formula & symmetry & theory & remark & result \\
\hline
monoclinic LiO2V & C2/m & r²SCAN+U & - & C44 58.6 GPa; C55 58.0 GPa; C66 97.5 GPa; C15 18.9 GPa; C25 -19.4 GPa; C35 2.0 GPa \\
triclinic C5H15Cl2NPW & P-1 & r²SCAN+rVV10 & - & C45 0.2 GPa; C46 -2.4 GPa; C56 0.2 GPa \\
TlSe-type In0.5Ga0.5Se & I4/mcm & r²SCAN+rVV10 & - & C11 67.2 GPa; C12 24.6 GPa; C13 14.9 GPa; C33 92.9 GPa; C44 27.0 GPa; C66 19.3 GPa \\
Bi2MgO5 & P21/c & DFT-r2SCAN & - & C46 14.1 GPa \\
BaAlNbO5 & C2/c & DFT-r2SCAN & elastically unstable & C11 208 GPa; C12 70.8 GPa; C13 87.5 GPa; C22 280 GPa; C23 90.4 GPa; C33 239 GPa \\
SrAgIn2 & Cmcm & DFT-r2SCAN & - & C44 23.3 GPa; C55 42.4 GPa; C66 16.8 GPa \\
monoclinic Al2CdCl8 & Pc & r²SCAN+rVV10 & - & C11 33.1 GPa; C12 8.8 GPa; C13 9.6 GPa; C22 17.1 GPa; C23 8.5 GPa; C33 25.7 GPa \\
CaCu2Si2 & I4/mmm & DFT-r2SCAN & - & C11 193 GPa; C12 28.3 GPa; C13 70.2 GPa; C33 188 GPa; C44 65.0 GPa; C66 45.1 GPa \\
triclinic (C4H6O2N2)(C2H2O4)·2H2O & P-1 & r²SCAN+rVV10 & - & C45 0.7 GPa; C46 -1.3 GPa; C56 -4.2 GPa \\
triclinic Na3O11P3Th & P-1 & DFT-r2SCAN & - & C44 24.6 GPa; C55 37.6 GPa; C66 21.8 GPa; C14 -2.4 GPa; C15 5.1 GPa; C16 -7.0 GPa \\
tetragonal Al8Mn4Yb & I4/mmm & DFT-r2SCAN & - & C11 226 GPa; C12 24.7 GPa; C13 28.8 GPa; C33 187 GPa; C44 74.7 GPa; C66 71.3 GPa \\
orthorhombic Mn2NZn & Cmcm & DFT-r2SCAN & - & C44 84.3 GPa; C55 83.6 GPa; C66 91.3 GPa \\
orthorhombic InSi3Sr4 & Pmm2 & DFT-r2SCAN & - & C11 88.9 GPa; C12 23.2 GPa; C13 18.7 GPa; C22 81.6 GPa; C23 21.6 GPa; C33 75.6 GPa \\
orthorhombic F5KNaNbO & Pna21 & DFT-r2SCAN & - & C11 45.0 GPa; C12 26.9 GPa; C13 10.4 GPa; C22 48.3 GPa; C23 19.8 GPa; C33 64.4 GPa \\
tetragonal Ag4Al9Sr & I4/mcm & DFT-r2SCAN & - & C11 102 GPa; C12 76.3 GPa; C13 59.8 GPa; C33 110 GPa; C44 11.8 GPa; C66 30.9 GPa \\
monoclinic Hg3SSe2 & Cc & r²SCAN+rVV10 & - & C44 11.0 GPa; C55 10.9 GPa; C66 15.6 GPa; C15 6.4 GPa; C25 -6.2 GPa; C35 -0.1 GPa \\
monoclinic Mn3O8P2 & P21/c & r²SCAN+U & - & C11 162 GPa; C12 74.0 GPa; C13 56.2 GPa; C22 119 GPa; C23 42.8 GPa; C33 75.4 GPa \\
CuC6O6S2F4·6H2O & P-1 & r²SCAN+rVV10 & - & C11 36.8 GPa; C12 18.0 GPa; C13 18.2 GPa; C22 45.9 GPa; C23 18.1 GPa; C33 28.3 GPa \\
tetragonal Pt3V2Zn & P4/mmm & DFT-r2SCAN & - & C11 412 GPa; C12 52.6 GPa; C13 146 GPa; C33 331 GPa; C44 121 GPa; C66 67.7 GPa \\
monoclinic As2BiLa6P3 & C2/m & r²SCAN+rVV10 & - & C11 155 GPa; C12 27.1 GPa; C13 29.8 GPa; C22 123 GPa; C23 60.8 GPa; C33 121 GPa \\
Sc2Mn2C3 & C2/m & DFT-r2SCAN & - & C46 13.8 GPa \\
cubic CoCr4CuS8 & F-43m & DFT-r2SCAN & - & C11 144 GPa; C12 68.0 GPa; C44 41.9 GPa \\
monoclinic C9Fe4Y7 & C2/m & DFT-r2SCAN & - & C44 42.3 GPa; C55 80.3 GPa; C66 38.4 GPa; C15 17.3 GPa; C25 1.1 GPa; C35 -31.3 GPa \\
La4RuAu3 & Pm & DFT-r2SCAN & - & C46 5.8 GPa \\
monoclinic C6Nb5Ta & C2/m & DFT-r2SCAN & - & C11 593 GPa; C12 162 GPa; C13 194 GPa; C22 594 GPa; C23 193 GPa; C33 561 GPa \\
monoclinic F7SmZr & P21 & DFT-r2SCAN & - & C46 2.8 GPa \\
orthorhombic BaCuLaTe3 & Pnma & r²SCAN+rVV10 & - & C11 68.1 GPa; C12 17.4 GPa; C13 26.8 GPa; C22 76.8 GPa; C23 28.1 GPa; C33 47.2 GPa \\
triclinic Bi6GaNb3O18 & P1 & DFT-r2SCAN & - & C11 173 GPa; C12 12.9 GPa; C13 67.7 GPa; C22 142 GPa; C23 50.9 GPa; C33 114 GPa \\
orthorhombic Al2Ti3Zn & Cmmm & DFT-r2SCAN & - & C11 169 GPa; C12 99.3 GPa; C13 70.6 GPa; C22 169 GPa; C23 71.0 GPa; C33 205 GPa \\
tetragonal Ga5LaSc4 & P4/mmm & DFT-r2SCAN & - & C11 91.8 GPa; C12 71.1 GPa; C13 64.1 GPa; C33 109 GPa; C44 66.6 GPa; C66 67.0 GPa \\
SrB2O4 & P21/c & DFT-r2SCAN & - & C44 93.8 GPa; C55 64.5 GPa; C66 76.0 GPa; C15 -13.9 GPa; C25 -9.2 GPa; C35 -42.9 GPa \\
orthorhombic Ge8Mn11 & Pnma & DFT-r2SCAN & - & C11 182 GPa; C12 19.4 GPa; C13 48.4 GPa; C22 189 GPa; C23 15.2 GPa; C33 187 GPa \\